Compound	Symmetry	Method	Remark	Formation energy referenced to the P6/mmm phases of Ta₄Nb₃ and Ta₄Mo₃ [meV atom⁻¹]
Ta4Nb2Mo	Cmmm	rSCAN	doubtful: it includes the strain energy of another functional's geometry	-6.696